{"compound": "MnNi7", "space_group": "#225", "method": "HSE", "ΔH_f [eV/atom]": -0.13}
{"compound": "B2LuO6Sc", "space_group": "#148", "system": "-0.5% uniaxial strain along [0001]", "method": "HSE", "remark": "without LO-TO splitting", "ω_max(Γ) [cm-1]": 1266}